{"compound": "nickel silicide NiSi", "space_group": "Pnma", "system": "Sb randomly substituted for Si, c = 12.0/100 per lattice site, or 24% relative to Si sites only", "method": "PBEsol", "remark": "a cell changed shape, which a film might not allow", "density ρ [g/cm³]": 6.90, "relative volume difference from the pristine crystal with the same number of sites (uncertain by 0.5 percentage points or more) [%]": 11.1}
{"compound": "amorphous GaZnO_x (Ga/Zn = 5/1)", "system": "O atom (bonded to 2 Ga and 1 Zn; 2.94 Å from the defect) at an O vacancy holding two H (charge +2; as one H on metal and a hydroxyl; the missing O was bonded to 3 Ga; nearest metals Ga at 1.9 Å, Ga at 2.0 Å, Ga at 2.1 Å, Zn at 3.0 Å and Ga at 3.1 Å)", "method": "LAK on r²SCAN geometries", "remark": "such values missed their lab check; a learned potential made the glass", "C_Q(¹⁷O) [MHz]": 5.44}
{"compound": "rhombohedral LaAlO3", "space_group": "R-3c", "system": "interstitial Li", "method": "HSE06", "remark": "this charge state isn't settled", "nearest-neighbour distance d_NN of Li (neighbour: O), charge +1 [angstrom]": 1.86}
{"compound": "low quartz (SiO2)", "system": "Ir_{i}, charge +2, spin 1/2, about C1 symmetry, nucleus: O with 2 Si at 1.68 Å and 1 Ir at 2.01 Å, 2.01 Å from the atom with the most spin", "method": "HSE06", "¹⁷O principal hyperfine coupling constant (smallest in magnitude) [MHz]": 0.21, "intermediate-magnitude principal value of the ¹⁷O hyperfine tensor [MHz]": -0.57, "¹⁷O principal hyperfine coupling constant (largest in magnitude) [MHz]": -6.82, "core spin-polarisation contribution to A_iso(¹⁷O) [MHz]": 0.50}
{"compound": "clean zb ZnS(110) slab", "system": "etch step ClF3(g) → ClF2 (on 1 S and 1 Zn) + F (on 1 Zn) (ClF3 breaking its Cl-F bond), surface area of 1.22 nm² per cell", "method": "transition-state theory on HSE06-D3(BJ)//r²SCAN+rVV10", "remark": "not checked against measurements; a barrierless path may exist", "log10 k_ads→TS (s⁻¹) at 25 °C, adsorbed state as reactant": 9.1, "log10 k_ads→TS (s⁻¹) at 250 °C, adsorbed state as reactant": 10.5, "log10 k_ads→TS (s⁻¹) at 600 °C, adsorbed state as reactant": 11.2}
{"compound": "non-crystalline In–Ga–Zn oxide with [In]:[Ga]:[Zn] = 3:1:1", "system": "H atom (neighbours Ga at 1.54 Å (which has 3 O); nearest O at 2.37 and 2.38 Å) at an O vacancy with one H 3.4 Å away (charge -1; as H on metal; the missing O was bonded to 2 In, 1 Ga and 1 Zn; the metals nearest to the vacant site are In at 1.9 Å, In at 1.9 Å, In at 2.5 Å, Zn at 2.5 Å and Ga at 3.3 Å)", "method": "r²SCAN", "remark": "such values missed their lab check, which had only other elements; a learned potential made the glass; metals trap two of the electrons, and in HSE06 such forms are almost never as stable as charge +1", "²H quadrupole coupling constant C_Q [MHz]": 0.080, "electric-field-gradient (EFG) asymmetry η": 0.10}
{"compound": "bare monoclinic-phase ZrO2 (001) substrate", "system": "surface Zr atom (bonded to 5 O, and to O of the adsorbate; 0.9 Å below the adsorbate-free surface's top heavy atom) beside reacted MeOH (split into CH3O (on Zr) and H (on O)), areal coverage of 0.93 per square nanometer", "method": "r²SCAN ΔSCF on r²SCAN+rVV10 geometries", "remark": "its lab check passed, but had no case like this; the surface is metastable, as it has a lower form; its calibration, in a metal, may not carry over; other products may be lower; less sure for a transition metal in a compound", "E_B(Zr 3d5/2) (adsorbate-free surface E_vac = 0, calibrated to one experimental line) [eV]": 187.23}
{"compound": "van der Waals heterobilayer of MgCl2 on ZrS2, antiparallel, with an interlayer shift halfway between AbC AcB and AbC BaC stacking", "system": "sites labeled bottom to top, uppercase for anions and lowercase for cations, strained to the same lattice parameter", "method": "LDA", "remark": "not checked against measurements", "energy difference relative to the AbC AcB stacking configuration [meV per unit cell]": 16.12, "interlayer distance between facing atomic planes [angstrom]": 3.051, "out-of-plane potential difference (top minus bottom, in vacuum) [mV]": 117.1}
{"compound": "4H-SiC", "system": "vacancy on the carbon sublattice neighboring a vanadium atom occupying a silicon lattice site, 4H polytype, charge -2, spin 1/2, on the hexagonal site of C and the quasi-cubic site of Si, about Cs symmetry, nucleus: Si with 4 C at 1.84 to 1.92 Å, 3.26 Å from the atom with the most spin, mean of 2 alike", "method": "HSE06", "remark": "the isotropic part lacks core polarization", "²⁹Si principal hyperfine coupling constant (smallest in magnitude) [MHz]": -18.6, "intermediate-magnitude principal value of the ²⁹Si hyperfine tensor [MHz]": -19.0, "largest-magnitude principal value of the ²⁹Si hyperfine tensor [MHz]": -21.3}
{"compound": "reaction Ru(Me-amd)2(CO)2* → Ru(Me-amd)2(CO)* + CO* on Al-terminated RuAl(100) precovered with 1.9 Me-amd per nm²", "system": "1.61 nm² cell, Me-amd: N,N'-dimethylacetamidinate", "method": "harmonic transition-state theory on RPBE//rev-vdW-DF2", "remark": "any barrier to entering the layer is left out; DFT didn't follow the whole path; may be too fast, as any rise to the separated fragments isn't counted", "log10 of the reactive sticking probability at 300 °C, assuming no blocking by the layer": -32.6}
{"compound": "aqueous oxidation of the Si-Sb bond of SiH2(OH)-SbH2 (a cluster model of antimony-doped silicon) by H2O2 with HCl", "system": "3 additional explicit water molecules, 1 M preassociated etchant, stepwise oxidation", "method": "ωB97M-V/SMD//B3LYP-D4", "remark": "this method missed its lab check; probably too high, as this functional overestimates saddles with a long O-O bond", "electronic energy of the second transition state relative to the separated reactants (Sb-O forms, Si-Sb breaks, O-O breaks and 3 H transfers) [kJ/mol]": 51.6}
{"compound": "reaction RhCl(CO)2* → RhCl(CO)* + CO* on Si-terminated MnP-type RhSi(011) (axes b < a < c) precovered with 20.2 Rh per nm²", "system": "in-plane cell area 1.58 nm²", "method": "rev-vdW-DF2", "remark": "this method missed its lab check on clean surfaces' barriers; the surface itself rearranges; the clean surface's value is doubtful", "transition-state energy relative to that on the clean surface, both referenced to the gas phase [eV]": -1.66}
{"compound": "chlorine-doped γ-InSe, R3m, with Cl substituting for 6.25% of the Se atoms (1.1×10²¹ /cm³)", "system": "layered bulk, periodic neutral impurities, site with 3 In neighbors in the layer's upper half (z), cell held at the host r2SCAN+rVV10 lattice, SOC neglected", "method": "LAK on r²SCAN+rVV10 geometries", "remark": "not checked against measurements", "height of the Fermi level above the conduction band bottom for rigid-band doping of the pure crystal to the same free-electron density [eV]": 0.731, "rigid-band density of states at the Fermi level of the undoped host at the same electron concentration [per eV per cm³]": 8e+21}
{"compound": "rock salt GaN with Li on 4.17% of the cation sites and Hf on 8.33% of the cation sites", "system": "stress-free, one quasi-random Ga42Hf4Li2N48 cell", "method": "r²SCAN", "remark": "not checked against measurements", "a-axis lattice constant [angstrom]": 4.263}
{"compound": "W", "space_group": "Im-3m", "system": "hafnium diffusing by the vacancy mechanism, substitutional on the W site, paired with V_W", "method": "optB86b-vdW on r²SCAN geometries", "remark": "not checked against measurements", "3D migration barrier [eV]": 1.75, "highest saddle-point energy for solute jumps, relative to the most stable solute–vacancy pair [eV]": 1.13, "solute–vacancy binding enthalpy at 0 K (positive when the pair is bound) [eV]": 0.06}
{"compound": "bare Ru(0001) surface", "system": "one impact of a neutral 25 eV Cl atom, incidence along the surface normal, lateral distance 0.77 Å to an Ru at the top and 1.30 Å to an Ru 2.0 Å below the top, slab temperature 0 K, at peak projectile force", "method": "RPBE on r²SCAN geometries", "remark": "not checked against measurements; one trajectory, not a mean", "potential energy relative to the slab at rest and the projectile at infinity [eV]": 13.76}
{"compound": "heavily doped GaSb (F-43m) with 3.12% substitution of Ga by In ([In] = 5.5×10²⁰ cm⁻³)", "system": "periodically repeated neutral impurity, at the pure host's r2SCAN+rVV10 lattice constants, SOC not included", "method": "LAK on r²SCAN geometries", "remark": "not checked against measurements", "energy shift on doping of the lowest component of the split conduction band minimum [eV]": 0.007, "CB-edge spectral weight in the lowest split level [%]": 88, "doping-induced shift of the second-lowest level of the split conduction band edge [eV]": 0.212, "fraction of conduction-band-edge spectral weight in the second lowest of the split levels [%]": 9}
{"compound": "gas-phase dissociative electron attachment e⁻ + MnCp(C2Me2)(CO) → Mn(C2Me2)(CO) + Cp⁻", "system": "C2Me2: 2-butyne", "method": "PBE0-D3(BJ)//ωB97X-D3(BJ)", "remark": "not checked against measurements; a ground state's spin is unsure", "0 K thermochemical limit for the reaction [eV]": 1.42}
{"compound": "reaction HCOOH* → HCO* + OH* on Rh(111) precovered with 1.3 hfac per nm²", "system": "1.57 nm² cell, hfac: hexafluoroacetylacetonate", "method": "harmonic transition-state theory on RPBE//rev-vdW-DF2", "remark": "the barrier may be too high, as the path starts above the reactants' lowest state", "base-10 logarithm of the forward reaction rate constant in s⁻¹ at 200 °C": 4.1, "base-10 logarithm of the forward reaction rate constant in s⁻¹ at 300 °C": 5.6, "base-10 logarithm of the forward reaction rate constant in s⁻¹ at 400 °C": 6.6, "common logarithm of the rate constant of the back reaction in s⁻¹ per site, at 300 °C and unit coverages": 7.9}
{"compound": "shorted FeCAP made of (001)-oriented Pca21 ZrO2 and Ti(0001) electrodes", "system": "abrupt-interface single-domain slab with 8 cation planes, film lattice imposed in plane on hcp Ti, zero of polarization at cubic fluorite", "method": "PBEsol on r²SCAN+rVV10 geometries", "remark": "the same calculation in HSE06 missed its lab check; the film became distorted at an interface", "Φ_n (P pointing away from the interface) [eV]": 0.66, "conduction-band offset from the electrode Fermi level (P toward the interface) [eV]": 0.36}
{"compound": "wurtzite GaN with Ca on 8.33% of the cation sites and Ti on 8.33% of the cation sites", "system": "(0001) film at -2% biaxial strain, one quasi-random Ga40Ca4Ti4N48 cell, lowest unconstrained path found for polarization reversal in 48 formula units", "method": "PBEsol", "remark": "not checked against measurements", "barrier height for polarization switching [meV per formula unit]": 95.0}
{"compound": "non-crystalline In–Ga–Zn oxide with [In]:[Ga]:[Zn] = 1:4:1", "system": "O atom (bonded to 2 In, 1 Ga and 1 Zn; 2.97 Å from the defect) at an O vacancy (charge 0; the missing O was bonded to 2 Ga and 1 Zn; nearest metals Zn at 1.3 Å, Ga at 1.5 Å, Ga at 2.9 Å, Ga at 3.2 Å and Ga at 3.3 Å)", "method": "r²SCAN", "remark": "not checked against measurements; a learned potential made the glass; with the core hole its sign may differ", "ΔE_B(O 1s, initial state) with respect to the pristine-film O average [eV]": 0.23, "change in the atom's initial-state O 1s binding energy on introducing the defect [eV]": 0.12}
{"compound": "clean Si(111)(2×2), adatom–rest-atom model", "system": "S atom (bonded to H and C, and to Si of the surface) of intact adsorbed EtSH, areal coverage of 0.65 per square nanometer", "method": "PBEsol ΔSCF on r²SCAN+rVV10 geometries", "remark": "not checked against measurements; the real surface's full reconstruction is left out; at best metastable, as a reacted form is lower; less sure, as electrons probably drifted into a level that the hole pulls down", "S 2p3/2 core-electron binding energy shift (ΔCEBE) relative to S bonded to H and C in the free ethanethiol molecule [eV]": 0.14}
{"compound": "Ga vacancy near the interface of a HfO2 layer on a GaN(0001) substrate", "system": "6.1-Å depth in GaN relative to interface 1, (0001) (Ga-polar) GaN face adjoining HfO2, bonded to 4 N atoms", "method": "TASK", "remark": "one site in one model; the defect moves or rebonds away from this site; the same calculation in HSE06 missed its lab check", "energy of the +3/0 transition level relative to the valence-band edge of GaN [eV]": 0.30}
{"compound": "Y-substituted wurtzite AlN (33.3% cation-site substitution)", "system": "(0001) thin film, in-plane biaxial strain -2%, one Al32Y16N48 quasirandom supercell, homogeneous ferroelectric switching along the path through the planar h-BN-like configuration", "method": "LDA", "remark": "the same calculation in r2SCAN+rVV10 missed its lab check; real films switch at far lower fields", "homogeneous-switching coercive field from the path's steepest slope, forward [MV/cm]": 37.4, "intrinsic coercive field from the maximum slope of the switching path, backward [MV/cm]": 37.1}
{"compound": "the gas-phase protolysis InCp + CH3CH2OH → In(CH3CH2O) + CpH", "method": "transition-state theory with Eckart tunneling on ωB97M-V//ωB97X-D3(BJ)", "remark": "this method missed its lab check on rates", "log₁₀ of the second-order rate constant (cm³ molecule⁻¹ s⁻¹) in the infinite-pressure limit at 100 °C": -22.9, "log₁₀ of the second-order rate constant (cm³ molecule⁻¹ s⁻¹) in the infinite-pressure limit at 200 °C": -21.0, "log₁₀ of the second-order rate constant (cm³ molecule⁻¹ s⁻¹) in the infinite-pressure limit at 300 °C": -19.8, "log₁₀ of the second-order rate constant (cm³ molecule⁻¹ s⁻¹) in the infinite-pressure limit at 400 °C": -18.9}
{"compound": "amorphous In-Zn oxide (In:Zn = 5:1)", "system": "O atom (neighbours Zn at 1.90 Å (which has 4 O), In at 2.05 Å (5 O), In at 2.21 Å (4 O), In at 2.38 Å (6 O); 2.36 Å from the defect) at an O vacancy (charge 0; the missing O was bonded to 3 In; nearest metals In at 1.8 Å, In at 1.9 Å, In at 2.4 Å, Zn at 3.0 Å and In at 3.8 Å), 1 eV broadening, energy scale calibrated to ZnO's measured peak", "method": "LAK with a full core hole on r²SCAN geometries", "remark": "not checked against measurements; a learned potential made the glass", "X-ray absorption cross-section σ at O K-edge peak 1 of 2 [Mb]": 1.01, "O K-edge XAS peak cross-section (peak 2 of 2) [Mb]": 0.73}
{"compound": "single silicon vacancy near the boundary between SiO2 and (001) Si0.75Ge0.25 epitaxially strained to Si", "system": "in the Si0.75Ge0.25, 0.9 Å away from interface 1", "method": "HISS", "remark": "one site in one model; the defect moves or rebonds away from this site; includes a wider rearrangement of the stack; the same calculation in HSE06 missed its lab check", "energy of the 0/-1 transition level relative to the valence-band edge of Si0.75Ge0.25 [eV]": 0.80}
{"compound": "pre-reaction complex of the gas-phase ligand exchange MoHCl3 + BH3 → MoH2Cl2 + BH2Cl", "system": "triplet multiplicity", "method": "PBE0-D3(BJ)//ωB97X-D3(BJ)", "remark": "not checked against measurements", "H(298 K) − ΣH(free reactants, 298 K) [kJ/mol]": -127.1}
{"compound": "Si-Cl scission by OH⁻ (aq., Si(SiH3)3-Cl cluster for post-halogen-etch Si)", "system": "explicit solvation by 6 extra waters, 1 molar etchant, direct channel, not via an adduct", "method": "r²SCAN-D4/SMD//B3LYP-D4", "remark": "this method missed its lab check", "Gibbs free energy of the reactant complex relative to the separated reactants at 25 °C [kJ/mol]": 27.5, "Gibbs free energy change from the separated reactants to the product complex at 25 °C [kJ/mol]": -76.9}
{"compound": "the gas-phase dissociative ionization e⁻ + Co(CO)2(NO)(PMe3) → Co(CO)2(PMe3)⁺ + NO + 2 e⁻", "method": "ωB97M-V//ωB97X-D3(BJ)", "remark": "not checked against measurements; far from the other functionals; spin-contaminated", "0 K thermochemical limit for the reaction [eV]": 7.53}
{"compound": "the reaction Mo(CO)6* → Mo(CO)5* + CO* on Si-terminated Mo5Si3(110)", "method": "harmonic transition-state theory on r²SCAN+rVV10//rev-vdW-DF2", "remark": "the same calculation in rev-vdW-DF2 missed its lab check on barriers", "base-10 logarithm of the forward reaction rate constant in s⁻¹ at 200 °C": 6.0, "base-10 logarithm of the forward reaction rate constant in s⁻¹ at 300 °C": 7.0, "base-10 logarithm of the forward reaction rate constant in s⁻¹ at 400 °C": 7.7, "reactive sticking coefficient at 300 °C (log10)": -6.0}